First-principles data

gaseous Ir(Me-amd)(SiH3)2(CO)2, Me-amd: N,N'-dimethylacetamidinate; ωB97X-D3(BJ); total dipole moment 5.00 D